DFT results

| Compound | Space group | Case | Functional | Remark | Result |
|---|---|---|---|---|---|
| GeS | P4/nmm | holes | r2SCAN with spin–orbit coupling | The undoped crystal's own electrons and holes change the coefficient by 10 μV/K or more up to 10¹⁸ per cm³ at 900 K, and the second set's often at heavier doping and lower temperature too. Those values hang on the gap, and on giving electrons and holes the same relaxation time. r2SCAN usually makes a gap too narrow. HSE06 gives these bands a gap of 1.13 eV | highest power factor over relaxation time (with a coefficient of at least 100 microvolt per K, 300 K) 21 ×10¹⁰ W/(m K² s) |
| CdCu2SSe3Si | Cm | - | r2SCAN meta-GGA | - | elastic constant (C11) 115 GPa; elastic constant (C12) 40.8 GPa; elastic constant (C13) 58.9 GPa; elastic constant (C22) 121 GPa; elastic constant (C23) 57.8 GPa; elastic constant (C33) 86.8 GPa |